Simulation summary

Calculations on TiV2Mo9 (Immm) with HSE06 hybrid DFT yield an enthalpy of formation of -0.11 eV atom⁻¹.
Calculations on La6N4TeS (C2/m, monoclinic) with r²SCAN-L (remark: doubtful: it includes the strain energy of another functional's geometry) yield an enthalpy of formation of -1.67 eV atom⁻¹.
With r2SCAN meta-GGA, we obtain for CdSnPAs (I212121, orthorhombic) an enthalpy of formation of -0.19 eV atom⁻¹.
Calculations on defect chalcopyrite ZnIn2Te4 with rev-vdW-DF2 yield an enthalpy of formation of -0.45 eV atom⁻¹.
With RPA@r²SCAN, we obtain for the rubidium beryllium antimonide RbBeSb (P-6m2, hexagonal) an enthalpy of formation of -0.35 eV atom⁻¹.
With PET-OMat-S (machine-learned potential), we obtain for the scandium aluminum gallium nitride Sc6AlGaN2 (Fm-3m, cubic) an enthalpy of formation of -1.14 eV atom⁻¹.
With MACE-MPA-0 (machine-learned potential), we obtain for the scandium bismuth selenide Sc3Bi2Se (Immm, orthorhombic) an enthalpy of formation of -0.96 eV atom⁻¹.
With r2SCAN meta-GGA, we obtain for Pd3PtSi8 (Pm-3m) an enthalpy of formation of -0.21 eV atom⁻¹.
With HSE06 hybrid DFT, we obtain for the Mg-Ag-Zn compound MgAgZn (P-6m2, hexagonal) an enthalpy of formation of -0.13 eV atom⁻¹.
With MACE-MPA-0 (machine-learned potential), we obtain for the Mg-Ir-Ni-In compound Mg3IrNi2In3 (P-62m, hexagonal) an enthalpy of formation of -0.17 eV atom⁻¹.
With optB86b-vdW, we obtain for GaAlAsSb (R3m, rhombohedral) (remark: doubtful: it includes the strain energy of another functional's geometry) an enthalpy of formation of -0.23 eV atom⁻¹.
With HSE06 hybrid DFT, we obtain for the Mo-Rh-Pt compound Mo4Rh3Pt (Cmm2, orthorhombic) an enthalpy of formation of -0.28 eV atom⁻¹.
Calculations on CdAg5 (P4/mmm) with PET-OMAD-S (machine-learned potential) yield an enthalpy of formation of -0.02 eV atom⁻¹.
Calculations on In3GaAsSb3 (R3m, rhombohedral) with DFT (PBEsol) yield an enthalpy of formation of -0.09 eV atom⁻¹.
With DFT (PBEsol), we obtain for the Ti-Nb-Cu compound TiNbCu2 (P4/mmm, tetragonal) an enthalpy of formation of 0.00 eV atom⁻¹.
Calculations on the Ba-La compound Ba3La (Fm-3m, cubic) with rMS-RPBEl yield an enthalpy of formation of 0.18 eV atom⁻¹.